First-principles data

crystal; space group; system; functional; remark; result
ThNBr; P4/nmm; -; GGA-PBEsol; doubtful: it relaxed to a cell whose proportions differ from the given one's by over 8%; highest zone-centre vibration of the computed cell 651.9 cm⁻¹
ScRhS; F-43m; -; PET-OMat-S (machine-learned potential); -; highest zone-centre vibration of the computed cell 276.6 cm⁻¹
TiS; Pnma; cell parameters taken from TiSe; MACE-MPA-0 (machine-learned potential); -; highest zone-centre vibration of the computed cell 242.9 cm⁻¹
CuCrO₂; Cmcm; external pressure of 1.5 GPa; MACE-MPA-0+D3(BJ) (machine-learned potential); doubtful; highest zone-centre vibration of the computed cell 658.9 cm⁻¹
CsKAuCl; R3m; -; r²SCAN+D4; -; highest zone-centre vibration of the computed cell 132.5 cm⁻¹
Sc₂NbVSi₂; P-4m2; -; HSE; doubtful; "highest zone-centre vibration of the computed cell 356.1 cm⁻¹; largest spin moment on one atom 1.396 μB; energy of mixing from ScNbSi and ScVSi in the P4/nmm structure -23.75 meV/atom"
InGaSe3; Cc; -; HSE; -; highest zone-centre vibration of the computed cell 281.4 cm⁻¹
Ba₂TeBr₂; R-3m; -; HSE06+D3(BJ); -; highest zone-centre vibration of the computed cell 132.2 cm⁻¹
MnAl₂Te₄; I-42m; +2.25% [001]/[110] shear strain; HSE; -; "highest zone-centre vibration of the computed cell 372.4 cm⁻¹; largest spin moment on one atom 4.609 μB; energy relative to the unstrained cell 0.885 meV/atom; shear stress 0.393 GPa"
Ca₄Cd₄Si₃Ge; I4mm; -; r²SCAN; -; "highest zone-centre vibration of the computed cell 257.0 cm⁻¹; energy of mixing from CaCdGe and CaCdSi in the P4/nmm structure 0.076 meV/atom"
SrCa₂Se₃; P-3m1; -; GGA-PBEsol; doubtful: it relaxed to a cell whose proportions differ from the given one's by over 8%; highest zone-centre vibration of the computed cell 250.1 cm⁻¹
NiAu3; C2/m; -; PET-OMat-S (machine-learned potential); -; highest zone-centre vibration of the computed cell 225.3 cm⁻¹
BaSr₃O₄; Pm-3m; -; r²SCAN; -; "highest zone-centre vibration of the computed cell 303.5 cm⁻¹; energy of mixing from BaO and SrO in the Fm-3m structure 42.73 meV/atom"
Si₂GeO₆; Cc; -; r²SCAN; -; "highest zone-centre vibration of the computed cell 1150 cm⁻¹; energy of mixing from SiO2 and GeO2 in the C2/c structure 9.177 meV/atom"
In3NPAs; Cm; -; GGA-PBEsol; -; highest zone-centre vibration of the computed cell 502.8 cm⁻¹
Ba4CuAuO4Cl2; C2/m; -; LDA+U; -; "highest zone-centre vibration of the computed cell 651.4 cm⁻¹; energy of mixing from Ba2AuO2Cl and Ba2CuO2Cl in the R-3m structure 0.306 meV/atom"
delta-Ni₂Al₃; -; -; EAM (force field); -; highest zone-centre vibration of the computed cell 316.2 cm⁻¹
AgSn₂; I4/mcm; -; HSE; doubtful: differences from other cells or methods may come from unequal k-meshes, smearings or other settings; highest zone-centre vibration of the computed cell 146.0 cm⁻¹
Ag₄TiTe₃S; Cm; -; HSE; -; "highest zone-centre vibration of the computed cell 377.5 cm⁻¹; energy of mixing from Ag4TiTe4 and Ag4TiS4 in the I-42m structure 5.095 meV/atom"
Y2InGaSe; Cm; -; PET-OMAD-S (machine-learned potential); -; "highest zone-centre vibration of the computed cell 239.2 cm⁻¹; energy of mixing from Y2Ga2Se and Y2In2Se in the R-3m structure 14.01 meV/atom"
Ta2O5; C2/m; -; PET-OMAD-S+D3(BJ) (machine-learned potential); -; highest zone-centre vibration of the computed cell 905.4 cm⁻¹
MgHg₂ZnTe₄; Pmm2; -; HSE; -; highest zone-centre vibration of the computed cell 247.7 cm⁻¹
Al3As3Si3SeS2; P31m; -; HSE06+D3; -; "highest zone-centre vibration of the computed cell 512.8 cm⁻¹; energy of mixing from AlAsSiS and AlAsSiSe in the P3m1 structure -1.862 meV/atom"
CaMgFe₄O₆; C2/m; -; MACE-MPA-0 (machine-learned potential); -; highest zone-centre vibration of the computed cell 481.6 cm⁻¹